Within HSE06, the (010) surface of Sc3SiTe2 in C2/m (12.0 Å film) (remark: doubtful: it includes the strain energy of another functional's geometry) is found to have a surface formation energy of 1.44 J m⁻².

Within r2SCAN, the rutile magnesium difluoride (001) surface (thickness t = 13.8 Å) is found to have a surface formation energy of 1.15 J m⁻².

Within HSE06, the zircon-type scandium orthovanadate (110) surface in I41/amd, #141 (thickness t = 9.6 Å) is found to have a surface formation energy of 0.74 J m⁻².

the TaRhP (001) surface in Pnma, #62 (thickness t = 10.7 Å) was studied in PBEsol, where its surface formation energy equals 2.45 J m⁻².

the NbCo2Ga (110) surface in Fm-3m, #225 (thickness t = 6.2 Å) was studied in r2SCAN (remark: doubtful), where its surface formation energy equals 2.49 J m⁻².

The (001) surface of PdNiSn in P21/m (12.4 Å film) was studied in r2SCAN, where its surface formation energy equals 0.85 J m⁻².

the Ti2NiAs (100) surface in P21/m, #11 (thickness t = 9.3 Å) was studied in r2SCAN, where its surface formation energy equals 1.79 J m⁻².

The (100) surface of AlBN2 in P-4m2 (12.6 Å film) was studied in PBEsol, where its surface formation energy equals 1.98 J m⁻².

Within HSE06, the Zr4CoPt (100) surface in I422, #97 (thickness t = 9.7 Å) (remark: doubtful: it includes the strain energy of another functional's geometry) is found to have a surface formation energy of 1.83 J m⁻².

the YScAu2Ga2 (11-20) surface in P-3m1, #164 (thickness t = 8.8 Å) was studied in optB86b-vdW (remark: doubtful: it includes the strain energy of another functional's geometry), where its surface formation energy equals 1.60 J m⁻².

Within MS-PBEl, the SrHOBr (11-20) surface in P63mc, #186 (thickness t = 6.2 Å) (remark: doubtful: it includes the strain energy of another functional's geometry) is found to have a surface formation energy of 0.32 J m⁻².

Within EAM (force field), the (0001) facet of Au (gold) in R-3m, #166 (thickness t = 14.3 Å) is found to have a surface formation energy of 0.78 J m⁻². As measured, Au (fcc, Fm-3m) has a mean surface energy of 1.4 J/m² (solid surface tension).

the Ir3Ni (110) surface in Pmmm, #47 (thickness t = 6.5 Å) was studied in r2SCAN, where its surface formation energy equals 2.43 J m⁻².

the ordered In0.2Ga0.2Al0.6As (010) surface in Cm, #8 (thickness t = 8.1 Å) was studied in r2SCAN, where its surface formation energy equals 0.74 J m⁻².

The (0001) surface of Ru4Rh3 in P63/m (4.3 Å film) was studied in PBEsol, where its surface formation energy equals 2.70 J m⁻².

Within HSEsol, the (010) surface of Au4CuGa2 in Pbam (12.0 Å film) (remark: doubtful: it includes the strain energy of another functional's geometry) is found to have a surface formation energy of 1.26 J m⁻².